{"formula": "single interstitial Al atom in a-Ta39Al14N47", "case": "initially placed in the largest voids and relaxed, averaged over sites", "xc": "r²SCAN", "remark": "this method missed its lab check; a learned potential made the glass; single hops understate the barrier to diffusion", "migration barrier of the lowest-energy single hop, relative to its starting site [eV]": 1.31, "E_sol at the saddle point of the easiest hop, referenced to bulk Al [eV]": 2.16}
{"formula": "single interstitial Ni atom in a-Ni50Zr50", "case": "initially placed in the largest voids and relaxed, averaged over sites", "xc": "RPBE on r2SCAN geometries", "remark": "the same calculation in r2SCAN missed its lab check; a learned potential made the glass; some hops end in hardly any well; single hops understate the barrier to diffusion", "migration barrier of the lowest-energy single hop, relative to its starting site [eV]": 0.67}
{"formula": "V atom dissolved interstitially in amorphous Ru50Ta50", "case": "initially placed in the largest voids and relaxed, averaged over sites", "xc": "r²SCAN", "remark": "this method missed its lab check; a learned potential made the glass; single hops understate the barrier to diffusion", "migration barrier of the lowest-energy single hop, relative to its starting site [eV]": 1.35}
{"formula": "single interstitial Mo atom in a-Ta75Si25", "case": "initially placed in the largest voids and relaxed, averaged over sites", "xc": "PBEsol on r2SCAN geometries", "remark": "the same calculation in r2SCAN missed its lab check; a learned potential made the glass; single hops understate the barrier to diffusion", "migration barrier of the lowest-energy single hop, relative to its starting site [eV]": 1.26, "E_sol at the saddle point of the easiest hop, referenced to bulk Mo [eV]": 2.37}
{"formula": "single interstitial Ir atom in a-TiB2", "case": "initially placed in the largest voids and relaxed, averaged over sites", "xc": "r²SCAN", "remark": "this method missed its lab check; a learned potential made the glass; the glass settled further at some sites; some hops end in hardly any well; single hops understate the barrier to diffusion", "migration barrier of the lowest-energy single hop, relative to its starting site [eV]": 2.02, "E_sol at the saddle point of the easiest hop, referenced to bulk Ir [eV]": 0.94}
{"formula": "single interstitial Li atom in a-TiN", "case": "initially placed in the largest voids and relaxed, averaged over sites", "xc": "RPBE on r2SCAN geometries", "remark": "the same calculation in r2SCAN missed its lab check; a learned potential made the glass; other atoms move most in some hops; the glass settled further at some sites; some hops end in hardly any well; single hops understate the barrier to diffusion", "migration barrier of the lowest-energy single hop, relative to its starting site [eV]": 0.99, "E_sol at the saddle point of the easiest hop, referenced to bulk Li [eV]": 0.56}
{"formula": "an extra K atom in amorphous Ti37Al27C36", "case": "relaxed from the largest voids, mean over sites", "xc": "r²SCAN", "remark": "this method missed its lab check; a learned potential made the glass; the glass settled further at some sites; other atoms move most in some hops; some hops end in hardly any well; single hops understate the barrier to diffusion", "migration barrier of the lowest-energy single hop, relative to its starting site [eV]": 1.50, "E_sol at the saddle point of the easiest hop, referenced to bulk K [eV]": 4.40}
{"formula": "single interstitial Nb atom in a-Ta2N", "case": "initially placed in the largest voids and relaxed, averaged over sites", "xc": "PBEsol on r2SCAN geometries", "remark": "the same calculation in r2SCAN missed its lab check; a learned potential made the glass; other atoms move most in some hops; the glass settled further at some sites; single hops understate the barrier to diffusion", "migration barrier of the lowest-energy single hop, relative to its starting site [eV]": 2.41, "E_sol at the saddle point of the easiest hop, referenced to bulk Nb [eV]": 1.95}
{"formula": "single interstitial Mo atom in a-Ta4N", "case": "initially placed in the largest voids and relaxed, averaged over sites", "xc": "r²SCAN", "remark": "this method missed its lab check; a learned potential made the glass; other atoms move most in some hops; single hops understate the barrier to diffusion", "migration barrier of the lowest-energy single hop, relative to its starting site [eV]": 2.05, "E_sol at the saddle point of the easiest hop, referenced to bulk Mo [eV]": 2.49}
{"formula": "single interstitial W atom in a-Ti35Al15N50", "case": "initially placed in the largest voids and relaxed, averaged over sites", "xc": "r²SCAN", "remark": "this method missed its lab check; a learned potential made the glass; other atoms move most in some hops; single hops understate the barrier to diffusion", "migration barrier of the lowest-energy single hop, relative to its starting site [eV]": 2.18, "E_sol at the saddle point of the easiest hop, referenced to bulk W [eV]": 4.15}
{"formula": "an extra Ta atom in amorphous Ta50C25N25", "case": "relaxed from the largest voids, mean over sites", "xc": "RPBE on r2SCAN geometries", "remark": "the same calculation in r2SCAN missed its lab check; a learned potential made the glass; a lower path may be missing; the glass settled further at some sites; other atoms move most in some hops; single hops understate the barrier to diffusion", "migration barrier of the lowest-energy single hop, relative to its starting site [eV]": 2.50, "E_sol at the saddle point of the easiest hop, referenced to bulk Ta [eV]": 2.30}
{"formula": "single interstitial Si atom in a-W4N", "case": "initially placed in the largest voids and relaxed, averaged over sites", "xc": "r²SCAN", "remark": "this method missed its lab check; a learned potential made the glass; some hops don't start from their lowest state; other atoms move most in some hops; single hops understate the barrier to diffusion", "migration barrier of the lowest-energy single hop, relative to its starting site [eV]": 1.55, "E_sol at the saddle point of the easiest hop, referenced to bulk Si [eV]": 1.95}
{"formula": "single interstitial Ta atom in a-Ta36Si14N50", "case": "initially placed in the largest voids and relaxed, averaged over sites", "xc": "r²SCAN", "remark": "this method missed its lab check; a learned potential made the glass; the glass settled further at some sites; other atoms move most in some hops; single hops understate the barrier to diffusion", "migration barrier of the lowest-energy single hop, relative to its starting site [eV]": 2.14, "E_sol at the saddle point of the easiest hop, referenced to bulk Ta [eV]": 1.77}
{"formula": "single interstitial Li atom in a-WN", "case": "initially placed in the largest voids and relaxed, averaged over sites", "xc": "r²SCAN", "remark": "this method missed its lab check; a learned potential made the glass; single hops understate the barrier to diffusion", "migration barrier of the lowest-energy single hop, relative to its starting site [eV]": 1.56, "E_sol at the saddle point of the easiest hop, referenced to bulk Li [eV]": 0.32}
{"formula": "single interstitial Zn atom in a-Ti37Al27C36", "case": "initially placed in the largest voids and relaxed, averaged over sites", "xc": "r²SCAN", "remark": "this method missed its lab check; a learned potential made the glass; a lower path may be missing; the glass settled further at some sites; some hops end in hardly any well; single hops understate the barrier to diffusion", "migration barrier of the lowest-energy single hop, relative to its starting site [eV]": 0.95, "E_sol at the saddle point of the easiest hop, referenced to bulk Zn [eV]": 1.35}
{"formula": "single interstitial Rh atom in a-W64B20N16", "case": "initially placed in the largest voids and relaxed, averaged over sites", "xc": "RPBE on r2SCAN geometries", "remark": "the same calculation in r2SCAN missed its lab check; a learned potential made the glass; single hops understate the barrier to diffusion", "migration barrier of the lowest-energy single hop, relative to its starting site [eV]": 1.72, "E_sol at the saddle point of the easiest hop, referenced to bulk Rh [eV]": 1.94}
{"formula": "single interstitial Cu atom in a-TaB2", "case": "initially placed in the largest voids and relaxed, averaged over sites", "xc": "RPBE on r2SCAN geometries", "remark": "the same calculation in r2SCAN missed its lab check; a learned potential made the glass; other atoms move most in some hops; single hops understate the barrier to diffusion", "migration barrier of the lowest-energy single hop, relative to its starting site [eV]": 1.68, "E_sol at the saddle point of the easiest hop, referenced to bulk Cu [eV]": 2.33}
{"formula": "single interstitial Ta atom in a-Ta75Si25", "case": "initially placed in the largest voids and relaxed, averaged over sites", "xc": "RPBE on r2SCAN geometries", "remark": "the same calculation in r2SCAN missed its lab check; a learned potential made the glass; some hops don't start from their lowest state; other atoms move most in some hops; single hops understate the barrier to diffusion", "migration barrier of the lowest-energy single hop, relative to its starting site [eV]": 1.68, "E_sol at the saddle point of the easiest hop, referenced to bulk Ta [eV]": 3.11}
{"formula": "single interstitial Ir atom in a-Pd78Cu6Si16", "case": "initially placed in the largest voids and relaxed, averaged over sites", "xc": "r²SCAN", "remark": "this method missed its lab check; a learned potential made the glass; single hops understate the barrier to diffusion", "migration barrier of the lowest-energy single hop, relative to its starting site [eV]": 0.96}
{"formula": "single interstitial Au atom in a-Ta4N5", "case": "initially placed in the largest voids and relaxed, averaged over sites", "xc": "PBEsol on r2SCAN geometries", "remark": "the same calculation in r2SCAN missed its lab check; a learned potential made the glass; the glass settled further at some sites; single hops understate the barrier to diffusion", "migration barrier of the lowest-energy single hop, relative to its starting site [eV]": 2.14, "E_sol at the saddle point of the easiest hop, referenced to bulk Au [eV]": 2.97}
{"formula": "single interstitial W atom in a-Pd80Si20", "case": "initially placed in the largest voids and relaxed, averaged over sites", "xc": "PBEsol on r2SCAN geometries", "remark": "the same calculation in r2SCAN missed its lab check; a learned potential made the glass; single hops understate the barrier to diffusion", "migration barrier of the lowest-energy single hop, relative to its starting site [eV]": 1.07}
{"formula": "single interstitial Ti atom in a-Ru37Ta37N26", "case": "initially placed in the largest voids and relaxed, averaged over sites", "xc": "PBEsol on r2SCAN geometries", "remark": "the same calculation in r2SCAN missed its lab check; a learned potential made the glass; single hops understate the barrier to diffusion", "migration barrier of the lowest-energy single hop, relative to its starting site [eV]": 1.71, "E_sol at the saddle point of the easiest hop, referenced to bulk Ti [eV]": 0.62}
{"formula": "an extra Ru atom in amorphous Ta4N", "case": "relaxed from the largest voids, mean over sites", "xc": "RPBE on r2SCAN geometries", "remark": "the same calculation in r2SCAN missed its lab check; a learned potential made the glass; single hops understate the barrier to diffusion", "migration barrier of the lowest-energy single hop, relative to its starting site [eV]": 1.81, "E_sol at the saddle point of the easiest hop, referenced to bulk Ru [eV]": 1.20}
{"formula": "single interstitial W atom in a-Ru37Ta37N26", "case": "initially placed in the largest voids and relaxed, averaged over sites", "xc": "PBEsol on r2SCAN geometries", "remark": "the same calculation in r2SCAN missed its lab check; a learned potential made the glass; single hops understate the barrier to diffusion", "migration barrier of the lowest-energy single hop, relative to its starting site [eV]": 1.82, "E_sol at the saddle point of the easiest hop, referenced to bulk W [eV]": 2.75}